{"compound": "monoclinic AlSbSe4", "space_group": "C2/m", "method": "r2SCAN+rVV10", "magnitude of the Sb quadrupole coupling constant [MHz]": 70.8, "max. NQR freq. (Sb) [MHz]": 21.0}
{"compound": "tetragonal magnesium manganese cobalt carbide MgMnCo2C", "space_group": "P4/mmm", "method": "r2SCAN meta-GGA", "magnitude of the Mn quadrupole coupling constant [MHz]": 107, "max. NQR freq. (Mn) [MHz]": 32.2, "EFG Vzz (Co) [×10²¹ V/m²]": -3.61, "cobalt electric field gradient (EFG) asymmetry parameter": 0.16, "magnitude of the Co quadrupole coupling constant [MHz]": 36.7, "max. NQR freq. (Co) [MHz]": 7.83}
{"compound": "triclinic scandium hafnium vanadium oxide ScHfV2O6", "space_group": "P1", "method": "r2SCAN+U", "magnitude of the Hf quadrupole coupling constant [MHz]": 697, "max. NQR freq. (Hf) [MHz]": 148}
{"compound": "La2MgZnSe5", "space_group": "Cmc21", "method": "r2SCAN meta-GGA", "magnitude of the Zn quadrupole coupling constant [MHz]": 14.9, "max. NQR freq. (Zn) [MHz]": 4.47}
{"compound": "Y3Cu4Ge2Si2", "space_group": "Immm", "method": "r2SCAN meta-GGA", "magnitude of the Ge quadrupole coupling constant [MHz]": 35.6, "max. NQR freq. (Ge) [MHz]": 5.72, "EFG Vzz (Si) [×10²¹ V/m²]": 1.94, "silicon electric field gradient (EFG) asymmetry parameter": 0.29}
{"compound": "rhombohedral Ba2Pt6InAl intermetallic", "space_group": "R-3m", "method": "r2SCAN meta-GGA", "magnitude of the In quadrupole coupling constant [MHz]": 428, "max. NQR freq. (In) [MHz]": 71.4, "EFG Vzz (Al) [×10²¹ V/m²]": 5.34, "aluminum electric field gradient (EFG) asymmetry parameter": 0.00, "magnitude of the Al quadrupole coupling constant [MHz]": 18.9, "max. NQR freq. (Al) [MHz]": 5.68}
{"compound": "monoclinic rubidium potassium vanadium chloride Rb2KVCl6", "space_group": "C2/m", "method": "r2SCAN+U+rVV10", "magnitude of the K quadrupole coupling constant [MHz]": 1.14, "max. NQR freq. (K) [MHz]": 0.593, "EFG Vzz (V) [×10²¹ V/m²]": 7.54, "vanadium electric field gradient (EFG) asymmetry parameter": 0.07, "magnitude of the V quadrupole coupling constant [MHz]": 9.48, "max. NQR freq. (V) [MHz]": 2.03}
{"compound": "hexagonal hafnium ruthenium germanide HfRuGe", "space_group": "P-62m", "method": "r2SCAN meta-GGA", "magnitude of the Ru quadrupole coupling constant [MHz]": 25.3, "max. NQR freq. (Ru) [MHz]": 7.54}
{"compound": "rhombohedral hafnium zirconium sulfide Hf3ZrS8", "space_group": "R-3m", "method": "r2SCAN+rVV10", "magnitude of the Zr quadrupole coupling constant [MHz]": 1.11, "max. NQR freq. (Zr) [MHz]": 0.332}
{"compound": "orthorhombic lanthanum aluminum oxide La3AlO", "space_group": "Cmcm", "method": "r2SCAN+rVV10", "magnitude of the O quadrupole coupling constant [MHz]": 0.235, "max. NQR freq. (O) [MHz]": 0.065}
{"compound": "tetragonal manganese nickel platinum nitride Mn2NiPtN", "space_group": "P4/mmm", "method": "r2SCAN meta-GGA", "magnitude of the Ni quadrupole coupling constant [MHz]": 7.33, "max. NQR freq. (Ni) [MHz]": 3.66, "EFG Vzz (N) [×10²¹ V/m²]": 1.79, "nitrogen electric field gradient (EFG) asymmetry parameter": 0.00, "magnitude of the N quadrupole coupling constant [MHz]": 0.883, "max. NQR freq. (N) [MHz]": 0.662}
{"compound": "KCuMnSe2S", "space_group": "Cmcm", "method": "r2SCAN meta-GGA", "magnitude of the Cu quadrupole coupling constant [MHz]": 4.01, "max. NQR freq. (Cu) [MHz]": 2.09, "EFG Vzz (Mn) [×10²¹ V/m²]": 1.94, "manganese electric field gradient (EFG) asymmetry parameter": 0.03, "magnitude of the Mn quadrupole coupling constant [MHz]": 15.5, "max. NQR freq. (Mn) [MHz]": 4.64}